r2SCAN-D4//ωB97X-D3(BJ) predicts that the gas-phase dissociative ionization e⁻ + Ta(NtBu)Cl3 → TaCl3⁺ + NtBu + 2 e⁻ (remark: not checked against measurements) has a thermochemical threshold at 0 K of 13.62 eV. CCSD(T)//ωB97X-D3(BJ) gives the gas-phase dissociative ionization e⁻ + InHMe → InH⁺ + CH3 + 2 e⁻ (remark: not checked against measurements) a thermochemical threshold at 0 K of 9.09 eV. PBE0-D3(BJ)//ωB97X-D3(BJ) gives the gas-phase dissociative ionization e⁻ + Si(NH3) → Si + NH3⁺ + 2 e⁻ (remark: not checked against measurements) a thermochemical threshold at 0 K of 11.10 eV. B2GP-PLYP-D3(BJ)//ωB97X-D3(BJ) predicts that the gas-phase dissociative ionization e⁻ + PtMe3(OH) → PtMe2(OH)⁺ + CH3 + 2 e⁻ (remark: not checked against measurements) has a thermochemical threshold at 0 K of 9.96 eV. ωB97M-V//ωB97X-D3(BJ) gives the reaction GeHI$_2$(g) + e⁻ → GeI$_2$(g) + H⁻(g) (remark: not checked against measurements) a thermochemical threshold at 0 K of 0.71 eV. ωB97M-V//ωB97X-D3(BJ) predicts that the reaction TiCl$_3$(g) + e⁻ → TiCl$_2$(g) + Cl⁻(g) (remark: not checked against measurements) has a thermochemical threshold at 0 K of 0.80 eV. B2GP-PLYP-D3(BJ)//ωB97X-D3(BJ) gives the reaction S$_3$(g) + e⁻ → S$_2$(g) + S⁻(g) (parent molecule: trisulfur) (remark: not checked against measurements) a thermochemical threshold at 0 K of 0.49 eV. ωB97M-V//ωB97X-D3(BJ) predicts that the gas-phase dissociative electron attachment e⁻ + Ta(NtBu) → Ta⁻ + NtBu (remark: not checked against measurements; an atom's spin-orbit lowering may be too small) has a thermochemical threshold at 0 K of 5.73 eV. CCSD(T)//ωB97X-D3(BJ) predicts that electron-impact cracking of TiHCl$_2$ gas to TiHCl⁺ + Cl + 2e⁻ (remark: not checked against measurements) has a thermochemical threshold at 0 K of 12.55 eV. PBE0-D3(BJ)//ωB97X-D3(BJ) predicts that the reaction B$_2$Br$_4$(g) + e⁻ → BBr$_2$BBr(g) + Br⁻(g) (parent molecule: diboron tetrabromide) (remark: not checked against measurements) has a thermochemical threshold at 0 K of 0.59 eV. r2SCAN-D4//ωB97X-D3(BJ) gives the gas-phase dissociative ionization e⁻ + AlH2(OEt) → AlH2⁺ + OEt + 2 e⁻ (remark: not checked against measurements; a structure keeps a stray imaginary mode) a thermochemical threshold at 0 K of 11.91 eV. PBE0-D3(BJ)//ωB97X-D3(BJ) gives the gas-phase dissociative electron attachment e⁻ + Sc(SiMe3)Cl2 → ScCl2⁻ + SiMe3 (remark: not checked against measurements) a thermochemical threshold at 0 K of 0.81 eV.